Cu4PtCo (P-3m1, trigonal), (11-20) facet, thickness t = 7.8 Å by DFT (r2SCAN) → surface energy σ 1.9 J/m2
AlCuPt (P-3m1, trigonal), (11-20) facet, thickness t = 8.5 Å by EAM (force field) → surface energy σ 1.5 J/m2
PtCaSi (P213, cubic), (001) facet, thickness t = 6.3 Å by hybrid DFT (HSE06) (remark: doubtful: it includes the strain energy of another functional's geometry) → surface energy σ 1.3 J/m2
V2Ti (P63/mmc, hexagonal), (10-10) facet, thickness t = 13.0 Å by MEAM (force field) → surface energy σ 2.8 J/m2
AlCr4GeC2 (P-6m2, hexagonal), (11-20) facet, thickness t = 4.3 Å by SevenNet-l3i5 (machine-learned potential) → surface energy σ 2.2 J/m2
Nb2Ir2In (P4/mbm), (101) surface, 9.6 Å film by r2SCAN+D3(BJ)-ATM → surface energy σ 2.5 J/m2
Mn2Ag2AlS6 (C2/m), (110) surface, 9.7 Å film by DFT (LDA) (remark: doubtful: it includes the strain energy of another functional's geometry) → surface energy σ 0.8 J/m2
NiCuO2 (C2/m, monoclinic), (100) facet, thickness t = 12.1 Å by MACE-MPA-0 (machine-learned potential) → surface energy σ 0.8 J/m2
Ag4BaSb2 (P42/mnm, tetragonal), (100) facet, thickness t = 12.7 Å by vdW-DF3-opt2 (remark: doubtful: it includes the strain energy of another functional's geometry) → surface energy σ 0.7 J/m2
CuScSSe (C2/m, monoclinic), (100) facet, thickness t = 12.4 Å by DFT (r2SCAN) → surface energy σ 0.4 J/m2
Ga6La (P4/nbm, tetragonal), (101) facet, thickness t = 11.8 Å by hybrid DFT (HSE06) (remark: doubtful: it includes the strain energy of another functional's geometry) → surface energy σ 1.0 J/m2
Ca2NCl (P63/mmc, hexagonal), (11-20) facet, thickness t = 9.0 Å by HISS (remark: doubtful: it includes the strain energy of another functional's geometry) → surface energy σ 1.0 J/m2